crystal & symmetry & method & remark & E_f [eV per atom] \\
\hline
GeIn2Ni3 & P6/mmm & MACE-MPA-0 (machine-learned potential) & - & -0.16 \\
AlCu2Rh & P4/mmm & GGA-PBEsol & - & -0.44 \\
GeKP & P63mc & GGA-PBEsol & - & -0.31 \\
AsCdPSr2 & P21/m & r²SCAN & - & -1.05 \\
AlH5Tl2 & P4/mmm & r²SCAN & - & 0.15 \\
Hg6S3Se2Te & P3m1 & MACE-MPA-0 (machine-learned potential) & - & -0.15 \\
Hf2MgSn & P4/mmm & optB86b-vdW & - & -0.18 \\
Zr3TiSe2Te6 & P2/m & r2SCAN+D3(BJ) & - & -1.11 \\
SSe2Te3Zn6 & P1 & GGA-PBEsol & - & -0.53 \\
Al2GaN3 & Imm2 & RPA@r2SCAN & - & -1.27 \\
AgCuGa2 & Pmm2 & GGA-PBEsol & - & 0.01 \\
GeMg2SiSr2 & P4mm & DFT-LDA & - & -0.53 \\
CaNiSn3 & I4mm & GGA-PBEsol & - & -0.42 \\
BaGa2S2Te2 & Cccm & GGA-PBEsol & - & -0.96 \\
In2KLiSe4 & I-4 & GGA-PBEsol & - & -0.79 \\
NiPtSb2 & P-3m1 & HSE & - & -0.45 \\
ZrTiFe2 & P4/mmm & HSE & doubtful: the cells may be in different spin or electronic states, so their differences needn't come from the stated change & 0.15 \\
CuLaSn & F-43m & OFR2 & - & -0.65 \\
LiHfIrGe & F-43m & PET-OMat-S (machine-learned potential) & - & -0.75 \\
Mo3Nb3Pt2 & R32 & BLYP & doubtful: it includes the strain energy of another functional's geometry & -0.25 \\
Ag3Ga2InO6 & C2/m & HSE & - & -1.20 \\
W2SnP & P4mm & r2SCAN+rVV10 & - & 0.07 \\
WMoS2Se2 & P-6m2 & SCAN & doubtful: it includes the strain energy of another functional's geometry & -0.75 \\
InGa2P2Sb & Cm & GGA-PBEsol & - & -0.23 \\